Calculated properties

- MeOH adsorbed on bare Si(111), with adatoms and rest atoms (2×2), non-dissociative adsorption, θ = 0.65 nm⁻²: ωB97M-V//r2SCAN+rVV10 (remark: the same calculation in r2SCAN+rVV10 missed its lab check) adsorption energy (negative if bound) -0.73 eV
- amorphous indium-zinc oxide (5:1 In:Zn), In atom (bonded to 5 O; 1.90 Å from the defect) at an O vacancy (charge +2; the missing O was bonded to 3 In; nearest metals In at 1.9 Å, In at 2.0 Å, In at 2.2 Å, In at 3.7 Å and In at 3.9 Å): HSE06 on r2SCAN geometries (remark: such values missed their lab check, which had only other elements; a learned potential made the glass) quadrupole coupling C_Q of ¹¹⁵In -203 MHz
- ruthenium (Ru) in P6_3/mmc, hexagonal, ordered Cd-for-Ru substitution (1 per 16 Ru sites), cell formula Ru15Cd, SG P-6m2, charge 0, tensile axis [0001], other σ_ij = 0: GGA-PBEsol (remark: not checked against measurements; earlier instabilities weren't tested; the pure host has one before its peak) ideal tensile strength (first peak of the true stress) 32.9 GPa, engineering tensile strain at the peak stress 15 %, change in the ideal tensile strength from the pure host's -30.9 %
- In2O3 in the amorphous phase, O atom (bonded to 3 In; 2.80 Å from the defect) at an O vacancy holding two H (charge +2; as one H on metal and a hydroxyl; the missing O was bonded to 3 In; nearest metals In at 2.2 Å, In at 2.3 Å, In at 2.4 Å, In at 3.2 Å and In at 3.2 Å): r2SCAN meta-GGA (remark: not checked against measurements; a learned potential made the glass; without the cell's charged background, about 0.2 eV higher per unit of positive charge; with the core hole its sign may differ) initial-state O 1s binding-energy shift (relative to its element's mean in the defect-free film) -0.05 eV, initial-state O 1s binding-energy shift (relative to the same atom without the defect) 0.36 eV
- Ni(iPr-amd)2* → Ni(CH3CH(CH3)NC(CH3)NC(CH3)CH3)(iPr-amd)* + H* on Al/Ni-terminated NiAl(110) precovered with 4.9 C2H5 per 100 Å², 1.64 nm² cell, iPr-amd: N,N'-diisopropylacetamidinate: rev-vdW-DF2 (remark: this method missed its lab check on clean surfaces' barriers; the barrier may be too high, as the path starts above the reactants' lowest state) activation barrier from the adsorbed reactant 1.65 eV, energy of the transition state relative to the gas-phase reactant 0.72 eV
- pseudomorphic Si0.5Ge0.5 on Si(001), Si atom (bonded to 2 Si at 2.33 to 2.36 Å and 2 Ge at 2.39 to 2.43 Å; 3.9 Å from the defect's centre; 4.9 Å into the Si0.5Ge0.5 from the interface) at a Si vacancy (charge -1; spin moment 1 μB; 7.7 Å into the Si0.5Ge0.5 from the interface) in a stack: PBEsol ΔSCF on HSE06 geometries (remark: atoms' shifts narrowly missed their lab check; one small model of the interface; the mean of any spin-split line; the frozen core made Si's shifts 12% too large in test molecules) core-level Si 2p binding-energy shift (relative to the mean line inside the Si0.5Ge0.5 without the defect) -0.35 eV
- amorphous indium-zinc oxide (2:1 In:Zn), O atom (bonded to 3 In and 1 Zn at 1.98 to 2.30 Å) (the higher in coupling of 2 such), pristine, quenched model 6: r2SCAN with semicore states (remark: such values missed their lab check; a learned potential made the glass) quadrupole coupling C_Q of ¹⁷O 2.04 MHz
- the reaction SiH2Cl2* → SiH2Cl* + Cl* on Ni/Si-terminated NiSi(111) precovered with 1.9 dmap per nm², 1.54 nm² cell, dmap: 1-dimethylamino-2-propoxide: harmonic transition-state theory on RPBE//rev-vdW-DF2 (remark: the layer has a lower arrangement that the search missed; the barrier may be too high, as the path starts above the reactants' lowest state; only an estimate, as no saddle converged) log10 of the backward rate constant in s⁻¹ (300 °C, per site at unit coverages) -5.7, log10 of the reaction probability per collision from the gas (300 °C, if the layer doesn't block it) -18.2
- a-InGaZnO4 obtained at a quenching rate of 3 K ps⁻¹, O atom (bonded to 1 In, 1 Ga and 1 Zn at 1.85 to 2.10 Å), pristine, quenched model 6: LAK on r2SCAN geometries (remark: such values missed their lab check; a learned potential made the glass) quadrupole coupling C_Q of ¹⁷O 4.86 MHz
- reaction Pt(CH3)2(CO)2* → Pt(CH3)2(CO)* + CO* on Si-terminated PtSi(011) (axes b < a < c) precovered with 3.8 CH3 per nm², surface cell area 1.58 nm²: harmonic transition-state theory on r2SCAN+rVV10//rev-vdW-DF2 (remark: the same calculation in rev-vdW-DF2 missed its lab check on clean surfaces' barriers; may be too fast, as any rise to the separated fragments isn't counted) log10 of the forward rate constant in s⁻¹ (200 °C) 11.5, log10 of the forward rate constant in s⁻¹ (300 °C) 11.8, log10 of the forward rate constant in s⁻¹ (400 °C) 12.1, log10 of the reaction probability per collision from the gas (300 °C, if the layer doesn't block it) 0.0
- non-crystalline In–Ga–Zn oxide with [In]:[Ga]:[Zn] = 1:3:6, O atom (bonded to 1 Ga and 3 Zn; 3.16 Å from the defect) at an O vacancy holding one H (charge +1; as H on metal; the missing O was bonded to 4 Zn; nearest metals Zn at 1.8 Å, Zn at 2.1 Å, Zn at 2.7 Å, Zn at 2.8 Å and Ga at 3.5 Å): r2SCAN meta-GGA (remark: such values missed their lab check; a learned potential made the glass) quadrupole coupling C_Q of ¹⁷O 0.90 MHz, field-gradient asymmetry η 0.66
- IrSi in Pnma, (001) surface, MnP-type structure, axes b < a < c, 18.8 Å slab, with a stepped cut in a cell of 5.54 × 6.50 Å, for the outermost Si atom: r2SCAN meta-GGA (remark: r2SCAN probably overstates the clean faces' magnetism) Bader charge 0.92 e, shortest Si-Ir distance 2.406 Å
- gas-phase reaction e + Mo(SiH3)F5 → SiH3⁺ + MoF5 + 2e: CCSD(T)//ωB97X-D3(BJ) (remark: not checked against measurements; some of this molecule's thresholds have a large triples correction) thermochemical threshold energy at 0 K 9.10 eV
- amorphous In-Ga-Zn oxide (In:Ga:Zn = 1:1:2), O atom (bonded to 1 In, 1 Ga and 2 Zn; 2.91 Å from the defect) at an O vacancy holding one H (charge +1; as H on metal; the missing O was bonded to 2 Ga and 1 Zn; nearest metals Ga at 1.7 Å, Zn at 2.1 Å, Ga at 2.4 Å, Zn at 3.5 Å and Zn at 3.6 Å): r2SCAN meta-GGA (remark: such values missed their lab check; a learned potential made the glass) quadrupole coupling C_Q of ¹⁷O 3.29 MHz, field-gradient asymmetry η 0.56
- Sn at the coincidence interface of Rh(111) with Si-terminated 3C-SiC(111), one solute atom per 0.75 nm², matched at 4:3 surface cells, rotated by 30°, SiC strained by 0.7% and 0.7%: RPBE (remark: not checked against measurements; an idealized interface, with no sites tried inside the SiC) segregation energy from a substitutional site in bulk Rh (negative if bound) (most stable site) -0.12 eV
- AlN(10-10), with one NH2 on each top Al and one H on each top N, band of the N-H stretch of weakly hydrogen-bonded NH bonded to three Al (one mode per cell) at the reacting site before the step N-H* + N-Hf(NH2)3* → (N)2Hf(NH2)2* + NH3 (earlier: HfCl4 binds at N-H and loses Cl as HCl, then NH3 replaces the grafted group's Cl with NH2, releasing HCl (three times)), 0.9 nm² cell: r2SCAN+rVV10 mean length of the stretching bonds 1.026 Å, Cartesian force constant between the bond's two atoms (along the bond) 37.7 eV/Å², hydrogen-bond length from H to N 2.57 Å
- monoclinic HfO2(001) after fluorination, with 7.6 F atoms/nm² in bridge sites, surface Hf atom (bonded to 4 O, 2 F and H; 1.1 Å below the adsorbate-free surface's top heavy atom) beside intact adsorbed GeH4, surface coverage 0.95 nm⁻²: r2SCAN ΔSCF on r2SCAN+rVV10 geometries (remark: its lab check passed, but had no case like this; one of several forms of this termination; the surface is metastable, as it has a lower form; its calibration, in a metal, may not carry over; less sure for a transition metal in a compound) core-level Hf 4f7/2 binding energy (from the vacuum level of the adsorbate-free surface, calibrated to one measured line) 22.69 eV
- the product complex of the gas-phase ligand exchange RuF5 + SiH3N(CH3)2 → Ru(N(CH3)2)F4 + SiH3F, quartet: ωB97X-D3(BJ) entropy at 298 K and 1 bar relative to the separated reactants -153.9 J/(mol K), F-Si distance (additional bond between the two reactants) 2.56 Å, F-Si Mayer bond order (additional bond between the two reactants) 0.12, total Hirshfeld charge on the first reactant's atoms -0.45 e, net spin population on the first reactant's atoms 2.14
- bare Ge(100), with buckled dimers (p(2×2)), C atom (bonded to 2 H and C, and to Ge of the surface; one of 2 alike) of intact adsorbed C2H4, coverage 0.78 per nm²: r2SCAN+rVV10 bond length C-H 1.09 Å, bond length C-C 1.54 Å, bond length C-Ge (to the surface) 2.03 Å, height above the adsorbate-free surface's top heavy atom 1.5 Å
- beta-gallium oxide, complex formed by a C atom occupying an O lattice site and a C atom occupying an O lattice site, charge +1, spin 1/2, on the O site with 3 Ga at a mean 1.91 Å and the O site with 3 Ga at a mean 1.91 Å, about Ci symmetry, nucleus: Ga with 3 O at 1.81 to 1.87 Å and 1 C at 1.97 Å, 1.97 Å from the atom with the most spin, mean of 2 alike: PBEsol on HSE06 geometries (remark: the isotropic part lacks core polarization) isotropic ⁶⁹Ga hyperfine coupling a 665 MHz, axial ⁶⁹Ga hyperfine coupling b (A∥ = a + 2b) 32.9 MHz
- the reaction cyclo[CCH2CHCHCHCHCH2CH]* → cyclo[CCCH2CHCHCHCHCH2]* + H* on Al/Cu-terminated θ-CuAl2(101): harmonic transition-state theory on r2SCAN+rVV10//rev-vdW-DF2 (remark: the same calculation in rev-vdW-DF2 missed its lab check on barriers) log10 of the backward rate constant in s⁻¹ (300 °C, per site at unit coverages) 4.5
- rutile tin dioxide in P4_2/mnm, tetragonal, Al atom occupying a Sn lattice site, overall spin moment 2 μB when the defect charge is +1, 1 μB when it is 0: DD-r2SCAN transition level above valence band (+1/0) 0.96 eV, transition level below conduction band (+1/0) 3.03 eV
- gas-phase protolysis Ti(CH3)2Cp2 + HCOOH → Ti(HCOO)(CH3)2Cp + CpH: transition-state theory with Eckart tunneling on r2SCAN-D4//ωB97X-D3(BJ) (remark: the same calculation in ωB97M-V missed its lab check on rates; part of the path wasn't followed, so the barrier may be higher) log10 of the rate constant in cm³ molecule⁻¹ s⁻¹ (100 °C, high-pressure limit) -23.9, log10 of the rate constant in cm³ molecule⁻¹ s⁻¹ (200 °C, high-pressure limit) -22.1, log10 of the rate constant in cm³ molecule⁻¹ s⁻¹ (300 °C, high-pressure limit) -20.8, log10 of the rate constant in cm³ molecule⁻¹ s⁻¹ (400 °C, high-pressure limit) -19.8
- antipolar orthorhombic Hf0.5Zr0.5O2 (Pbca) with 6.25% of the cations replaced by Al and 3.12% of the anions by Cl, fully relaxed, single Hf15Zr15Al2O62Cl2 SQS: HSE06 on r2SCAN+rVV10 geometries (remark: not checked against measurements) energy relative to the polar Pca21 phase 18.3 meV per formula unit
- polar orthorhombic (Pca21) HfO2 with La on 12.5% of the cation sites, Si on 6.25% of the cation sites and compensating vacancies on 3.12% of the O sites, stress-free, one quasi-random Hf26La4Si2O62 cell, uniform polarization reversal with the polar and spacer layers swapping roles: r2SCAN+rVV10 (remark: not checked against measurements) energy of the reversed state relative to the start, with the dopants left in place 52.3 meV per formula unit, spontaneous polarization (half the charge switched along c) 38.8 μC/cm²
- Co(CO)3(NO)* dissociation to Co(CO)3* and NO* on Co–Si-terminated CoSi(100) with an adlayer of 20.5 Co atoms nm⁻², surface cell area 1.17 nm²: harmonic transition-state theory on optB88-vdW//rev-vdW-DF2 (remark: the same calculation in rev-vdW-DF2 missed its lab check on clean surfaces' barriers; may be too fast, as any rise to the separated fragments isn't counted) log10 of the reaction probability per collision from the gas (300 °C) 0.0
- Si3N4 on polar Al0.25Ga0.75N surfaces, N atom (bonded to 3 Si at 1.66 to 1.73 Å; 2.3 Å from the defect's centre; 3.9 Å into the amorphous Si3N4 from the interface at the N face (000-1) of Al0.25Ga0.75N) at an N vacancy (charge -1; 4.0 Å into the amorphous Si3N4 from the interface at the N face (000-1) of Al0.25Ga0.75N) in a stack: HSE06 ΔSCF (remark: atoms' shifts narrowly missed their lab check; one small model of the interface; a bond of the stack has broken; includes this model's interface dipole) core-level N 1s binding-energy shift (relative to the mean line inside the Al0.25Ga0.75N without the defect) -0.74 eV
- Pt5 cluster adsorbed on clean RuAl(110), lowest-energy structure lying parallel to the surface: GGA-PBEsol shortest Pt-Pt distance within the cluster 2.63 Å, shortest distance to a surface Al atom 2.41 Å, net Bader charge on the cluster -4.07 e, net Hirshfeld spin moment on the cluster 0.0 μB, adhesion energy against the free cluster frozen in this shape (positive if bound) 18.39 eV
- gaseous RhH(CO)4, name: tetracarbonylhydridorhodium: binary-encounter-Bethe (BEB) theory on G0W0 levels//ωB97X-D3(BJ) (remark: not checked against measurements) total electron-impact ionization cross section at 10 eV 0.253 Å², total electron-impact ionization cross section at 12 eV 0.912 Å², total electron-impact ionization cross section at 15 eV 2.18 Å², total electron-impact ionization cross section at 20 eV 5.28 Å², total electron-impact ionization cross section at 30 eV 10.9 Å², total electron-impact ionization cross section at 50 eV 16.0 Å²
- β-Si3N4(0001) with 6.0 NH2 and 6.0 NH per nm², band of the rock of NH2 bonded to Si (3 modes per cell) at the reacting site before the step N-H* + RuCp2 → N-Ru(C5H5)* + CpH, 1.5 nm² cell: GGA-PBEsol (remark: not checked against measurements) infrared intensity (per cell, field normal to the surface) 1.7 km/mol
- Si–N bond-breaking reaction in the etching of SiCN by aqueous HF2⁻ with NH4⁺, modeled by the Si(CH3)2(NH2)-NHSiH3 cluster, 1 M pre-complexed etchant, +3 explicit H2O, associative route: PBE0-D3(BJ)/SMD//B3LYP-D4 (remark: this method missed its lab check) Gibbs energy of the reactant complex relative to the separated reactants (25 °C) -0.1 kJ/mol, Gibbs energy of the first transition state relative to the separated reactants (Si-F forms, 25 °C) 29.4 kJ/mol, Gibbs energy of the first intermediate relative to the separated reactants (adduct, 25 °C) -12.9 kJ/mol, Gibbs energy of the second intermediate relative to the separated reactants (adduct, 25 °C) 16.8 kJ/mol, Gibbs energy of the third transition state relative to the separated reactants (Si-N breaks, 25 °C) 20.0 kJ/mol, Gibbs energy of the product complex relative to the separated reactants (25 °C) -14.3 kJ/mol
- hexagonal La2O3 in P-3m1, Si on La's site next to Sr on La's site, charge 0, C1 but nearly Cs symmetry, local vibrational mode: the highest of 4, mainly a stretch of O-Si: HSE06 at r2SCAN's lattice (remark: its lab check passed, but had no case like this) harmonic wavenumber 876 cm-1